## amorphous Al$_2$O$_3$ with a surface fluorine density of 7.2 nm⁻², surface Al atom (bonded to F and 4 O; 2.0 Å below the surface's top heavy atom)
r²SCAN ΔSCF on r²SCAN+rVV10 geometries results
remark: its lab check passed, but had no case like this; one small patch, and a learned potential made the glass; the surface is metastable, as it has a lower form; its calibration, in a metal, may not carry over
E$_B$(Al 2p3/2) (E$_{vac}$ = 0, calibrated to one experimental line): 82.10 eV